When Ba1 La2 Mo2 N4 O3 [I4/mmm] is calculated with r2SCAN, the volume is 13.8 Å³ per atom. We ran r2SCANh on Ba1 Bi1 F1 O2 [Pmma] and found that its calculated least direct gap is 3.76 eV and its density is 6.36 g/cm³. We ran r2SCAN+rVV10 on Ni1 Ta4 Te4 [P4/m] (remark: the magnetic order is undecided) and found that its net moment is 0.06 μB per atom. When Al1 Li2 W1 [P4/nmm] is calculated with r2SCAN, the calculated band gap is 0.00 eV. When C2 N2 O2 Sr1 [Aea2] is calculated with a learned potential, which relaxed it where DFT didn't, the volume, as a learned potential alone relaxes it is 11.77 Å³ per atom, the formation energy, as a learned potential alone relaxes it is -1.278 eV per atom and the energy above rivals, as a learned potential alone relaxes it is 125 meV per atom. When As1 Cu1 Ti1 [Pnma] is calculated with r2SCAN, the energy of formation is -0.57 eV per atom. We ran r2SCAN on C2 Ni1 Pa1 [P4/nmm] and found that its largest atomic moment is 0.59 μB, its magnetisation is 0.00 T, its size of the spin polarisation at Fermi level is 0.0 % and its lead of parallel spins over the best other order is -6.6 meV per magnetic atom. We ran r2SCAN on LiCu3O3 [P4/mmm] and found that its density is 5.92 g/cm³, its energy above competing phases is 52 meV/atom, its cohesive energy is 4.07 eV/atom and its states at Fermi level is 0.36 per eV per atom. When EuRh2Be2 [I4/mmm] is calculated with r2SCAN, the volume is 16.2 Å³ per atom. We ran r2SCAN on Cd1 Cr2 S1 Se3 [Imm2] and found that its gain of the lowest order found, collinear or not, over the try's own is 0.0 meV per magnetic atom, its gain of a non-collinear order with the crystal held is 0.0 meV per magnetic atom, its gain of a non-collinear order over the lowest collinear one is 0.0 meV per magnetic atom, its gain of a non-coplanar order over the lowest flat or collinear one is 0.0 meV per magnetic atom, its lead of the lowest order, collinear or not, over parallel spins is 0.0 meV per magnetic atom and its magnetisation with spins free to turn is 0.46 T. We ran r2SCAN+rVV10 on Au1 Br2 Tl1 [I4/mcm] and found that its energy of formation is -0.51 eV per atom. We ran HSE06 on Ag2 Sn1 Te3 [Cmc21] and found that its energy of formation is -0.20 eV per atom. We ran r2SCAN on Al3 F12 Rb2 Tl1 [R-3m] (no spin) and found that its density is 4.30 g/cm³ and its cohesive energy is 4.89 eV/atom. When KPdRhF6 [Pmmm] is calculated with HSE06, the net moment is 0.00 μB per atom. We ran r2SCAN on Pd4 Sb12 Sn1 [Im-3] and found that its net moment is 0.00 μB per atom. We ran HSE06 on Bi1 Br1 Cd1 S2 [C2/m] and found that its calculated band gap is 2.58 eV. We ran r2SCAN on Gd1 Ir4 U1 [F-43m] and found that its largest atomic moment is 7.18 μB, its magnetisation is 1.02 T, its size of the spin polarisation at Fermi level is 39 % and its lead of parallel spins over the best other order is 39 meV per magnetic atom. We ran r2SCAN+rVV10 on cotunnite (PbCl2) [Pnma] and found that its share of Pb s in the valence edge is 15 %. When Nb3W17 [R3m] is calculated with r2SCAN, the energy of formation is -0.04 eV per atom. We ran PBE on Ag1 Cs3 I4 [P-421c] and found that its net moment is 0.00 μB per atom. We ran r2SCAN+rVV10 on RaAg2SnTe4 [C2221] and found that its energy of formation is -0.62 eV per atom. We ran r2SCAN+U on Fe1 H2 Ni1 O4 [Fdd2] (remark: the magnetic order is undecided) and found that its largest atomic moment is 3.91 μB, its magnetisation is 0.18 T and its lead of parallel spins over the best other order is -34 meV per magnetic atom. We ran r2SCAN+U+rVV10 on ZnMnCl4 [Fdd2] and found that its density is 3.42 g/cm³ and its energy above competing phases is 38 meV/atom. When K2NiF4-type Ba2ZrS4 is calculated with diffusion Monte Carlo on cohesion (with LDA's fixed nodes, against r2SCAN+rVV10), the correction by diffusion Monte Carlo to the cohesive energy is -0.22 eV per atom. We ran r2SCAN+rVV10 on NaMnF4 [C2/m] and found that its density is 3.37 g/cm³ and its cohesive energy is 4.32 eV/atom. When As1 B3 O6 [C2] is calculated with r2SCAN, the density is 3.14 g/cm³, the energy above competing phases is 8 meV/atom and the cohesive energy is 6.06 eV/atom. We ran r2SCAN+U on Cl6 Rb2 Ti1 V1 [P-3m1] and found that its density is 2.96 g/cm³ and its energy above competing phases is 22 meV/atom. We ran HSE06 on B2 F8 Mg1 [P-3m1] and found that its calculated band gap is 10.46 eV. We ran PBEsol on Heusler Ru2NbGa [Fm-3m] and found that its density is 10.54 g/cm³ and its states at Fermi level is 0.072 per eV per atom. When LiAlS2 [P43212] is calculated with r2SCAN, the net moment is 0.00 μB per atom. When Fe3 O11 Tl3 V2 [P1] is calculated with r2SCAN, the largest atomic moment is 3.75 μB, the magnetisation is 0.19 T and the lead of parallel spins over the best other order is -300 meV per magnetic atom. We ran r2SCAN on Li3 S4 Ta1 [Pmn21] and found that its energy of formation is -1.37 eV per atom.